Calculated properties

At the SevenNet-l3i5 (machine-learned potential) level, a (10-10) slab of RuRh2Ga3 intermetallic [P-3m1, No. 164] (film thickness 7.3 Å) shows a surface energy of 1.73 J/m². According to DFT-PBEsol, a (110) slab of Mg2RhAu intermetallic [P4/mmm, No. 123] (film thickness 9.1 Å) has a surface energy of 1.33 J/m². At the hybrid DFT (HSE06) level, the (11-20) surface of BaRhAg2In4 [R-3m] (9.2 Å film) (remark: doubtful: it includes the strain energy of another functional's geometry) shows a surface energy of 0.64 J/m². At the DFT (r2SCAN) level, the (10-10) surface of NaICl2 [P63/mmc] (3.8 Å film) shows a surface energy of 0.10 J/m². At the MACE-MPA-0 (machine-learned potential) level, the (10-10) surface of FeB2 [P63/mmc] (7.2 Å film) shows a surface energy of 2.26 J/m². At the r2SCAN+SOC level, a (110) slab of Nb5Cu intermetallic [P4/mmm, No. 123] (film thickness 4.7 Å) (remark: doubtful: it includes the strain energy of another functional's geometry) shows a surface energy of 2.26 J/m². According to hybrid DFT (HSE06), ordered FrBr0.4I0.6(110) surface [C2/m, No. 12] (film thickness 10.1 Å) has a surface energy of 0.17 J/m². According to MACE-MPA-0 (machine-learned potential), a (0001) slab of platinum telluride (Pt3Te8) [R-3, No. 148] (film thickness 7.2 Å) has a surface energy of 0.32 J/m².